Calculated properties

With r2SCAN+rVV10 shifted to the HSE06 gap, we obtain for CdSeCl (P2/m) a 589 nm refractive index for polarization 7° off the c-axis of 2.21, a refractive index n along [010] at λ = 589 nm of 2.26 and a refractive index at 589 nm for light polarized almost perpendicular to the bc plane of 2.47.

With r2SCAN+rVV10 shifted to the HSE06 gap, we obtain for Ba3GdScS6 (R-3c) a n_o(589 nm) of 2.41 and an index of refraction for c-polarized light (589 nm) of 2.59.

Calculations on Ag2Zr(PO4)2 (P-3) with r2SCAN shifted to the HSE06 gap yield a n_o(589 nm) of 1.77 and an index of refraction for c-polarized light (589 nm) of 1.78.

With r2SCAN shifted to the HSE06 gap, we obtain for AgIn(SO4)2 (R-3) a n_o(589 nm) of 1.72 and an index of refraction for c-polarized light (589 nm) of 1.74.

Calculations on C14H13N5O2S (P-1) with r2SCAN+rVV10 shifted to the HSE06 gap yield a n (λ = 589 nm, E at 32° to a) of 1.58, a refractive index at 589 nm in a direction 31° from the b axis of 2.24 and a 589 nm refractive index for polarization 48° off the c-axis of 2.34.

Calculations on Rb2KPbF8 (P2/m) with r2SCAN shifted to the HSE06 gap yield a refractive index along the a axis at 589 nm of 1.42, a refractive index n along [010] at λ = 589 nm of 1.44 and an index of refraction at 589 nm for light polarized perpendicular to the ab-plane of 1.55.

Calculations on BaIn4Se7 (Pmn21) with r2SCAN+rVV10 shifted to the HSE06 gap yield a refractive index along the a axis at 589 nm of 3.00, a refractive index n along [010] at λ = 589 nm of 3.00 and an index of refraction for c-polarized light (589 nm) of 2.71.

With r2SCAN+rVV10 shifted to the HSE06 gap, we obtain for C6H4AgN5 (P-1) a refractive index at 589 nm in a direction 30° from the b axis of 1.61, a n (λ = 589 nm, E at 33° to a) of 2.02 and a 589 nm refractive index for polarization 49° off the c-axis of 2.17.